DFT results

According to DFT-PBE, Ge-site As (AsGe) (site 4 of 5) in ordered Ge₀.₆₂₅Si₀.₃₇₅ (P3m1, #156) (1 in 45) (remark: doubtful) has a substitution energy E_sub of 0.33 eV.
According to PET-OMat-S (machine-learned potential), Zn substituting for Al (6-fold site) in InGaAl2O6 (Cm) (1 in 6) has a substitution energy E_sub of 5.25 eV.
At the MS2 level, Al-site Cd (CdAl) in Al₄Sb₂AsP (P-42m, #111) (1 in 16) (remark: doubtful: it includes the strain energy of another functional's geometry) shows a substitution energy E_sub of 1.32 eV.
At the SevenNet-l3i5 (machine-learned potential) level, Au substituting for Ru in Ru (Fm-3m) (1 in 27) shows a substitution energy E_sub of 0.98 eV.
According to PW91, P-site Sn (SnP) in SD-Li₂PNO₂ (1 in 6) (remark: doubtful: it includes the strain energy of another functional's geometry) has a substitution energy E_sub of 6.20 eV.
At the DFT-PBEsol level, Ge-site As (AsGe) in ordered Sn₀.₆₂₅Ge₀.₃₇₅ (P-43m, #215) (1 in 12) (remark: doubtful) shows a substitution energy E_sub of 0.10 eV.
According to DFT-r2SCAN, Sn-site In (InSn) (site 3 of 4) in Au₃Cu₅Sn₈ (P2/m, #10) (1 in 16) has a substitution energy E_sub of -0.26 eV.
At the DFT (LDA) level, Sn-site Bi (BiSn) in TiSnS₃Se (P3m1, #156) (1 in 4) (remark: doubtful: it includes the strain energy of another functional's geometry) shows a substitution energy E_sub of 1.40 eV.